Simulation summary

crystal	case	functional	remark	result
amorphous-phase As2Se3	reaction As-As + H2 → As-H + H-As of one molecule with one As-As bond, at one 2.54 Å bond picked for a low product, with the attacked As bonded to 2 Se and 1 As, and the leaving As to 2 Se and 1 As at angles of 84° and 114° to the bond, at the transition state	r2SCAN+rVV10	a learned potential made the glass; a higher saddle may lie on the way	Bader effective charge of the As being attacked 0.37 e; net atomic charge of the leaving As from Bader analysis 0.39 e; AIM charge on the attacking hydrogen atom from the reactant molecule -0.07 e; AIM charge on the hydrogen atom being transferred -0.02 e
gas-phase N2H4 activation by IrCl3 through oxidative addition to yield Ir(NH2)2Cl3	-	transition-state theory with Eckart tunneling on ωB97M-V//ωB97X-D3(BJ)	this method missed its lab check on rates; needs a change of spin, so may be far slower; overstated, as the saddle lies below the reactants; may be far slower at low pressure; strong spin-orbit coupling is left out	base-10 logarithm of the probability of reaction per collision on the triplet surface at 100 °C in the high-pressure limit -1.7; base-10 logarithm of the probability of reaction per collision on the triplet surface at 200 °C in the high-pressure limit -2.5; base-10 logarithm of the probability of reaction per collision on the triplet surface at 300 °C in the high-pressure limit -3.1; base-10 logarithm of the probability of reaction per collision on the triplet surface at 400 °C in the high-pressure limit -3.4